Computed values

Q: What does r2SCAN+rVV10 give for a surface Ir atom (bonded to 9 Ir, and to C of the adsorbate; 0.1 Å above the adsorbate-free surface's top heavy atom) beside reacted AlHMe2 (split into CH3Al (on Ir), H (on Ir) and CH3 (on Ir)) on bare (111)-oriented iridium surface (coverage 0.98 per nm²) (remark: other products may be lower)?
A: The min. Ir-Ir bond distance is 2.69 Å, the Ir-Ir bond length (max) is 2.76 Å and the Ir–C bond length to the adsorbate is 2.12 Å.